At the r2SCAN level, KNbMoO6 (space group P21/m) shows a ρ of 4.33 g cm⁻³ and an E_coh per atom of 5.72 eV per atom.
At the r²SCAN+D4 level, YAcSeS2 (space group Pnma) shows a ρ of 6.01 g cm⁻³ and a formation energy with respect to competing phases of 12 meV atom⁻¹.
According to r2SCAN, SrNi2Pd3 (space group P6/mmm) has a mean atomic volume of 17 Å³/atom.
According to r2SCAN, Pb2AlSbO6 (space group Fm-3m) has an enthalpy of formation of -1.8 eV per atom.
According to r2SCAN, Hf2Co2SbAs (space group P-4m2) has a mean atomic volume of 17 Å³/atom.
According to PBE, TiO2 (space group I4/m) has a calculated E_g of 2.0 eV. When TiO2 (TiO2(B)) is measured, the band gap is 3.0 eV (n-type).
According to GW (G0W0@r²SCAN), HgSc2S4 (space group Fd-3m) has a calculated E_g of 1.5 eV.
At the PBE level, NaLaTe2 (space group Fd-3m) shows an enthalpy of formation of -1.4 eV per atom.
At the r2SCAN level, CdTiO3 (space group R3c) shows a ρ of 6.12 g cm⁻³, a formation energy with respect to competing phases of 30 meV atom⁻¹ and an E_coh per atom of 5.37 eV per atom. Experiment gives CdTiO3 (orthorhombic, Pnma) a density of 6.5 g/cm³ (298 K).
According to r²SCAN+U, MgVO3 (space group C2/m) (remark: the magnetic order is undecided) has a max. atomic moment of 0.72 μB, a spontaneous magnetization of 0.18 T and an energy advantage of parallel spin alignment over the best alternative arrangement of 0.0 meV per magnetic atom.
At the PBE level, VBO3 (space group P-1) shows an enthalpy of formation of -2.3 eV per atom.
At the r2SCAN level, Mn2FeReO6 (space group P21/c) shows a ρ of 7.13 g cm⁻³, a formation energy with respect to competing phases of 98 meV atom⁻¹, an E_coh per atom of 5.32 eV per atom and a N(E_F) of 0.31 per eV per atom.
According to PBE, V6NiTe (space group Pm-3) has a magnetization M of 0.2 Bohr magnetons per atom.
According to G0W0@r²SCAN (with r²SCAN's spin-orbit coupling added), BiAs2Te3I3 (space group R3) has a calculated G0W0+SOC direct band gap of 1.02 eV and a calculated energy difference between the lowest direct and fundamental quasiparticle gaps (G₀W₀ including spin–orbit coupling) of 0.04 eV.
According to r²SCAN+rVV10, ordered PtSe0.5S0.5 (space group P-4m2) has a K_0 of 135 GPa.
At the PBE level, Pb2MgF6 (space group Aea2) shows a mean atomic volume of 15 Å³/atom.
According to r²SCAN+U, CuVF7 (space group P2_1/m) has a calculated smallest direct gap of 1.42 eV.
At the r²SCAN+rVV10 level, Na2BiSb (space group P4/mmm) shows a mean atomic volume of 27 Å³/atom.
At the r²SCAN+rVV10 level, MnOF2·2H2O (space group C2/m) shows a mean atomic volume of 8 Å³/atom.
According to r²SCANh, double perovskite Ba2YBiO6 has a calculated E_g of 3.8 eV.
At the r²SCAN+rVV10 level, Rb2CuVS4 (space group F222) shows a K_0 of 25 GPa.
At the r²SCAN+U level, Cs2CdFeO4 (space group I-4) shows a calculated E_g of 0.8 eV.
At the r²SCAN+rVV10 level, CuNb3Se6 (space group P-62m) shows an enthalpy of formation of -0.8 eV per atom.
At the r²SCAN+rVV10 level, CsV2F6 (space group Imma) shows a max. atomic moment of 1.93 μB, a spontaneous magnetization of 0.41 T, an absolute DOS spin polarization at E_F of 100 % and an energy advantage of parallel spin alignment over the best alternative arrangement of 18 meV per magnetic atom.
According to r2SCAN, Lu2ReO5 (space group I4/m) has a magnetization M of 0.0 Bohr magnetons per atom.
According to r2SCAN, Cs4CuAlTe4 (space group I222) has a ρ of 4.38 g cm⁻³, a formation energy with respect to competing phases of 24 meV atom⁻¹ and an E_coh per atom of 2.96 eV per atom.
According to r²SCAN+rVV10, cubic perovskite RbHgF3 (space group Pm-3m) has an enthalpy of formation of -2.2 eV per atom.
According to HSE06, CaHgF4 (space group Cmmm) has a calculated smallest direct gap of 4.53 eV, a ρ of 5.31 g cm⁻³ and a formation energy with respect to competing phases of 30 meV atom⁻¹.
According to r²SCAN+rVV10, LiVO3 (space group C2/m) has a magnetization M of 0.0 Bohr magnetons per atom.
At the r2SCAN level, Zr3Ni2PdAl3 (space group P-62m) shows an enthalpy of formation of -0.7 eV per atom.
According to r2SCAN, NaMgRu2P2 (space group P4mm) has a ρ of 5.28 g cm⁻³, a formation energy with respect to competing phases of 54 meV atom⁻¹, an E_coh per atom of 4.33 eV per atom and a N(E_F) of 0.23 per eV per atom.
According to r²SCAN+rVV10, LaYS3 (space group Pnma) has a mean atomic volume of 23 Å³/atom.